First-principles data

compound  space group  case  method  vacuum work function [eV]
L12 lanthanum tristannide  Pm3̄m, #221  (1 0 0) surface, terminated by a half layer of Sn over LaSn  r2SCAN  4.38
hafnium thallium carbide Hf₂TlC  P6₃/mmc, #194  (101̄1) surface, terminated by Hf over C  r2SCAN  3.50
Ba4Bi3O10  I4/mmm  (105) surface, ending in half a plane of Ba2O over O  r2SCAN  3.12
NaCl-type gadolinium monotelluride  -  (1 1 1) surface, terminated by a half layer of Te over Gd  r2SCAN+rVV10  4.33
intermetallic GdNiAl₂  Cmcm, #63  (0 0 1) surface, terminated by Al over GdNi  r2SCAN  4.05
V12CrSi3  Pmmm  (100) surface, ending in V4Si2 over 2 V  r2SCAN  4.25
intermetallic RhCu₂  P3̄m1, #164  (011̄1) surface, terminated by RhCu₂ over RhCu₂  r2SCAN  4.92
Ca2PdPt3Ge4  P-4m2  (100) surface, ending in CaPt2Ge2 over CaPdPtGe2  r2SCAN  4.09
intermetallic Sc₃ZrAl₈  R3m, #160  (0001) surface, terminated by Sc over Al, Sc, 3 Al and Zr  r2SCAN  3.52
Cu₂GaSe₂S  Cc, #9  (0 0 1) surface, terminated by Cu over CuGa  r2SCAN  5.08
intermetallic Zn₂InGa₂  I4/mmm, #139  (0 0 1) surface, terminated by Zn over 2 Ga  r2SCAN  3.69
intermetallic CaPdIn₄  Cmcm, #63  (1 0 0) surface, terminated by CaPdIn₄ over CaPdIn₄  r2SCAN  4.06
intermetallic MgHf₂In₃  Cmmm, #65  (0 1 0) surface, terminated by Hf over In  r2SCAN  3.94
ordered Sn₀.₂₅Ge₀.₅Si₀.₂₅  I4̄2d, #122  (1 1 0) surface, terminated by Ge over SnSi  r2SCAN  4.79
intermetallic Ti₅NbBi₂  P4̄m2, #115  (1 0 0) surface, terminated by a half layer of Ti over TiNbBi  r2SCAN  3.48
Sm2Co7B3  P6/mmm  (10-10) surface, ending in CoB3 over 8 Co  r2SCAN  5.04